Formula; System; Theory; Remark; Log10 of the rate of crossing the barrier in s⁻¹ (from the gas at 1 Torr, per free site, 25 °C); Log10 of the rate of crossing the barrier in s⁻¹ (from the gas at 1 Torr, per free site, 250 °C); Log10 of the rate of crossing the barrier in s⁻¹ (from the gas at 1 Torr, per free site, 600 °C)
a-SiO2 with 4.1 F atoms/nm²; "etch step (*O)SiF3 + NF3(g) → *ONF2 + SiF4(g) (NF3 breaking the last Si-O back bond; once the site has reacted with 1 HF), four-coordinate Si site, Si-F = 1.56/1.57/1.57 Å and Si-O = 1.61 Å in the initial state, 1.61 Å bond dissociates, 1.45 nm² periodic cell"; transition-state theory on RPBE//r2SCAN+rVV10; "r2SCAN+rVV10 missed its lab check on barriers; a lower path may exist; one patch of a glass that a learned potential made; one site of one small amorphous model; the surface is metastable, as it has a lower form"; -39.8; -22.1; -12.4
F-Ge(100) surface (2×1, 1 F on each dimer atom); "etch step (*Ge)2GeF2 + HCl(g) → (*Ge)GeClF2 + *GeH (HCl breaking the Ge-Ge back bond; once the site has reacted with 1 F2), 1.28 nm² slab model"; transition-state theory on RPBE//r2SCAN+rVV10; r2SCAN+rVV10 missed its lab check on barriers; -27.3; -14.5; -7.5